Simulation summary

PdSe₆I₂, As_Se (site 2 of 3) in a sheet, 1-in-24 replacement
functional: rVV10
theoretical energy separation between the highest filled and lowest empty states: 0.452 eV

monoclinic CdZn₃S₂Se₂ (Cm), In_Cd, 1-in-4 replacement
functional: HSE06
remark: doubtful: a missing or small moment may come from starting with too little spin, or none
theoretical energy separation between the highest filled and lowest empty states: 0.000 eV

monoclinic CdHg₂Zn₂Se₅ (Cm), Al_Zn (site 1 of 2), 1-in-6 replacement
functional: r²SCAN+rVV10
theoretical energy separation between the highest filled and lowest empty states: 0.000 eV

BiAt (C2/m), Te substituting for Bi (5-fold site), 1 in 12
functional: LDA
remark: doubtful: the moment doesn't fit the electron count, so bands are partly filled on this k-mesh
theoretical energy separation between the highest filled and lowest empty states: 0.000 eV

Na2Ti3O7-type Li₂Ti₃O₇, Nb_Ti (site 3 of 3), 1-in-12 replacement
functional: DD-r²SCANH
theoretical energy separation between the highest filled and lowest empty states: 0.000 eV

Ta3Nb3AsP5 (P1), neutral Ta vacancy (next to 2 As and 4 P), 48-atom cell
functional: HSE06
theoretical energy separation between the highest filled and lowest empty states: 0.000 eV

Ba5Bi2O2 (P4/mmm), neutral Bi vacancy (8-fold site), 36-atom cell
functional: r2SCAN
remark: doubtful: the moment doesn't fit the electron count, so bands are partly filled on this k-mesh
theoretical energy separation between the highest filled and lowest empty states: 0.000 eV

CuAu-ordered CuInS₂ (P-4m2), Ga_In, 1-in-8 replacement
functional: PBEsol
theoretical energy separation between the highest filled and lowest empty states: 0.045 eV